{"compound": "TaCs₂Br₂Cl₄", "space_group": "No. 139", "method": "r2SCAN+rVV10", "m_h (∥ ab) [m0]": 2.1, "effective hole mass along the crystallographic c axis [m0]": 1.6}
{"compound": "PuCs₂I₂Br₄", "space_group": "No. 139", "method": "r2SCAN+rVV10 shifted to the HSE06 gap", "calculated optical absorption onset relative to E_g [eV]": 0.46, "energy at which direct absorption first reaches 10 per micrometre [eV]": 2.81, "coefficient of direct absorption for 589 nm light [per μm]": 0.00, "photovoltaic efficiency limit of a 0.5 μm film from direct optical transitions [%]": 13.1}
{"compound": "CoTe2O5", "space_group": "Pbcn", "method": "r2SCAN+U", "average net Bader charge per Co atom [e]": 1.47, "average net Bader charge per Te atom [e]": 2.39, "average net Bader charge per O atom [e]": -1.25}
{"compound": "VSiO₉P₂", "space_group": "No. 130", "method": "r2SCAN+U", "P-site V_zz [×10²¹ V/m²]": -5.86, "P quadrupolar asymmetry parameter η_Q": 0.73}
{"compound": "BiBaP", "space_group": "No. 63", "method": "r2SCAN+rVV10", "Ba 5d PDOS at E_F (states/eV/Ba atom)": 0.27, "Bi 6s PDOS at E_F (states/eV/Bi atom)": 0.034, "Bi 6p PDOS at E_F (states/eV/Bi atom)": 0.52, "P 3p PDOS at E_F (states/eV/P atom)": 0.33}
{"compound": "Ba2Sr9Ca", "space_group": "P4/mmm", "method": "r2SCAN meta-GGA", "plasma frequency [eV]": 2.10, "rms band velocity at the Fermi level [×10⁵ m/s]": 3.48, "product of electrical resistivity ρ and carrier mean free path λ [×10⁻¹⁶ Ω m²]": 42.8, "lowest Drude plasma frequency [eV]": 1.76, "largest principal plasma frequency [eV]": 2.26, "best-axis ρλ [×10⁻¹⁶ Ω m²]": 37.2}
{"compound": "ScSb2", "space_group": "Pnma", "method": "r2SCAN meta-GGA", "unscreened free-carrier plasma energy ħω_p [eV]": 3.46, "unscreened plasma energy (minimum over polarisation directions) [eV]": 2.31, "lowest bulk plasmon energy [eV]": 15.79, "absorptance averaged over the solar spectrum in the opaque limit [%]": 44, "T_lum (film thickness 10 nm) [%]": 15, "width of the hyperbolic region [eV]": 0.00}
{"compound": "Zn₆PtPdBa₂", "space_group": "No. 225", "method": "r2SCAN meta-GGA", "optical absorption per unit volume of a small spherical particle in water between 400 and 700 nm [μm²/μm³]": 13, "optical absorption per unit volume of a small spherical particle in water between 700 and 1350 nm [μm²/μm³]": 8.9}
{"compound": "Co₂Mo₃N", "space_group": "No. 213", "method": "r2SCAN meta-GGA", "shear elastic modulus [GPa]": 97.1, "elastic modulus (E) [GPa]": 261, "Poisson's ratio σ": 0.34, "ρ [g cm⁻³]": 9.54, "bulk modulus under hydrostatic loading [GPa]": 279, "A_U": 0.23}
{"compound": "Sn₂CoBr₆", "space_group": "No. 15", "method": "r2SCAN+U+rVV10", "magnetization M [Bohr magnetons per atom]": 0.00}
{"compound": "C20H20AsF6O4S8", "space_group": "P-1", "method": "r2SCAN+rVV10", "lightness in the CIE L*a*b* color space": 39, "CIE 1976 a* coordinate": -1, "CIELAB b*": -12, "C* (CIELAB color)": 12}
{"compound": "Al₂InCl₈", "space_group": "No. 12", "method": "r2SCAN+rVV10", "shortest Al–Cl distance [Å]": 2.10, "shortest In–Cl distance [Å]": 2.76}